Calculations on Ti(OiPr)4 adsorbed on bare Co(0001) (coverage 0.68 per nm², intact) with rev-vdW-DF2 yield a shortest bond length between an O atom of the adsorbate and an Co atom of the surface of 2.09 Å.